Computed values

- reaction Rh(CH2CHCHCH2)(Cp)* → Rh(CH2CHCHCH2)* + (Cp)* on Rh(111) precovered with 12.7 H per nm², slab area 1.57 × 10⁻¹⁴ cm² per cell: rev-vdW-DF2 Rh-C distance in the transition state (breaking bond) 2.37 Å, magnitude of the transition state's imaginary frequency (rigid slab) 223 cm-1, net Bader charge on the adsorbate in the transition state 0.17 e
- the reaction Ir(cod)(Cp)* + H* → Ir(cod)* + CpH* on Ir(211), cod: 1,5-cyclooctadiene: r2SCAN+rVV10//rev-vdW-DF2 (remark: the same calculation in rev-vdW-DF2 missed its lab check; an adsorbate's ring lies on the surface, and has nearly left its metal; the saddle is only one stage's, and another may be higher; the barrier may be far too high, as the path may not begin at the reactant's lowest pose; DFT didn't follow the whole path) activation barrier from the separately adsorbed reactants 3.12 eV
- reaction Al(iPr-amd)(CH3)2* → Al(CH3)2* + iPr-amd* on Al/Cu-terminated θ-CuAl2(101), iPr-amd: N,N'-diisopropylacetamidinate: harmonic transition-state theory on r2SCAN+rVV10//rev-vdW-DF2 (remark: the same calculation in rev-vdW-DF2 missed its lab check on barriers) log10 of the forward rate constant in s⁻¹ (200 °C) 11.1, log10 of the forward rate constant in s⁻¹ (300 °C) 11.4, log10 of the forward rate constant in s⁻¹ (400 °C) 11.6, log10 of the backward rate constant in s⁻¹ (300 °C, per site at unit coverages) 7.6, log10 of the reaction probability per collision from the gas (300 °C) -0.1
- monoclinic HfO2 (P21/c), N on O's site next to Sn on Hf's site, charge +2, spin 1/2, on the O site with 3 Hf at a mean 2.08 Å, about C1 symmetry: DD-PBE0 on HSE06 geometries net spin on all the Hf atoms 0.01 electrons, net spin on all the N atoms 0.78 electrons, net spin on all the O atoms 0.21 electrons, net spin on all the Sn atoms 0.00 electrons
- amorphous In-Ga-Zn-O (In:Ga:Zn = 10:1:1), O atom (neighbours Zn at 1.86 Å (which has 3 O), In at 2.12 Å (4 O), In at 2.15 Å (6 O); 2.6 Å from the defect) at an O vacancy with one H 2.6 Å away (charge -1; as H on metal; the missing O was bonded to 3 In; the metals nearest to the vacant site are In at 1.9 Å, In at 2.2 Å, In at 2.3 Å, In at 2.9 Å and Zn at 3.2 Å): HSE06 ΔSCF on r2SCAN geometries (remark: not checked against measurements; a learned potential made the glass; it may ionize in a larger cell; metals trap two of the electrons, and in HSE06 such forms are almost never as stable as charge +1; without the cell's charged background, about 0.2 eV higher per unit of positive charge) core-level O 1s binding-energy shift (relative to its element's mean in the defect-free film) -0.71 eV
- reaction Ru(CH2CHCHCH2)(PhEt)* + O* → Ru(cyclo[C(CH2CH2)CHCHCHCHCH])(CH2CHCHCH2)* + OH* on Ru(10-15) precovered with 5.9 O per nm², 1.69 nm² cell, PhEt: ethylbenzene: RPBE//rev-vdW-DF2 (remark: the layer rearranges into a higher form than its reference, and a lower one may exist; the search may have missed a lower arrangement of the layer; the clean surface's cell may differ in width; the clean surface's value is doubtful; further bonds break past the saddle) energy of the transition state less that on the clean surface, both relative to the gas 2.56 eV
- aqueous conversion of [Ge(C6H4NO2)(OH)3(H2O)] (distorted octahedral, singlet, ligand bound by 1 carboxyl O and 1 ring N) to [Ge(C6H4NO2)(OH)3] (trigonal bipyramidal, singlet, ligand bound by 1 carboxyl O and 1 ring N), balanced by liquid water; ligand, in any protonation state: picolinate: LC-ωPBE-D3(BJ)/SMD//B3LYP-D4 with no outer waters (remark: not checked against measurements) standard Gibbs energy change at 25 °C -16.6 kJ/mol
- reactant complex (RC) for the abstraction RuH2(PF3)4(g) + CH3(g) → RuH(PF3)4(g) + CH4(g), multiplicity: doublet: r2SCAN-D4//ωB97X-D3(BJ) (remark: not checked against measurements) enthalpy at 298 K relative to the separated reactants -3.3 kJ/mol
- periclase (magnesium monoxide), Na–Na complex (NaMg–NaMg), charge -1, spin 1/2, about C2v symmetry, nucleus: Mg with 6 O at 2.03 to 2.12 Å, 2.05 Å from the atom with the most spin, mean of 2 alike: PBEsol on HSE06 geometries (remark: HSE06, which gave the structure, may spread the hole too far) quadrupole coupling eQVzz/h of ²⁵Mg -3.97 MHz, net spin on the atom (in its Voronoi cell) -0.001 electrons
- N on O's site with added H near the interface of amorphous HfO2 on amorphous In3GaZn2O8, 2.6 Å into the amorphous In3GaZn2O8 from interface 1: DFT-HSE06 (remark: one site in one model; includes a wider rearrangement of the stack; not checked against measurements) binding energy (positive if bound) relative to a free H atom (charge +2 before and after) 4.29 eV
- aqueous oxidation of the Si-Si bond of Si(AsH2)(SiH3)(OH)-SiH3 (a cluster model of silicon with arsenic) by H2O2, 3 extra explicit H2O, [etchant] = 1 M, multistep oxidation pathway: ωB97M-V/C-PCM//B3LYP-D4 (remark: this method missed its lab check; the change with temperature is unreliable) log10 of the Eyring rate per bond in s⁻¹ (80 °C, 1 mol/L of etchant) -2.1
- reaction CoCl2 + (CH3)3CNH2 → Co((CH3)3CNH)Cl + HCl in the gas phase: r2SCAN-D4//ωB97X-D3(BJ) (remark: the same calculation in ωB97M-V missed its lab check on transition metals' reaction enthalpies) reaction enthalpy at 298 K 68.9 kJ/mol
- 3C-carborundum (F-43m), Mn incorporated on the Si sublattice (MnSi), spin-polarized, total moment 3 μB at charge state 0 and 4 μB at charge state -1: DD-r2SCAN (remark: such values missed their lab check) vertical emission energy if radiative (electron capture at charge 0) 0.49 eV, vertical photoionization energy (electron release from charge -1) 1.16 eV, vertical emission energy if radiative (hole capture at charge -1) 1.44 eV, vertical photoionization energy (hole release from charge 0) 2.11 eV
- the second transition state in the aqueous oxidation of the Ge-H bond of GeH(GeH3)(OH)-H (a cluster model of germanium) by H2O2, 3 further explicit waters, etchant at 1 mol/L, multistep oxidation; at this point: H-O forms, Ge-H breaks and O-O breaks: B3LYP-D4/C-PCM Ge-H distance (bond to the leaving group) 1.609 Å, magnitude of the imaginary frequency 706 cm-1
- Ru-site Hf in amorphous Ru72B28, averaged over sites: RPBE on r2SCAN geometries (remark: the same calculation in r2SCAN missed its lab check; a learned potential made the glass; some hops differ from the host atom's; only 1 site gave a value; sites were chosen for an easy hop of the host's atom) activation energy of the vacancy hop relative to Ru's own (barrier difference less binding) -1.39 eV
- wz-CdS (P6_3mc) with 1.39% Cl substitution on the S sublattice, 2.8×10²⁰ cm⁻³, neutral dopants in a periodic supercell, lattice constants fixed at the undoped r2SCAN+rVV10 values, without SOC: DFT-r2SCAN (remark: not checked against measurements) Fermi level above the conduction band edge 0.672 eV